Computed values

- bare Ru(0001) slab, reaction HBpin → C6H12BO2* + H* (by C-H scission; HBpin = pinacolborane), 1.01 nm² cell: r²SCAN+rVV10 (remark: other bonds change too) Bader charge of the reacting Ru atom at the transition state 0.07 e, Bader charge of the reacting C atom at the transition state -0.17 e, Bader charge of the reacting H atom at the transition state -0.03 e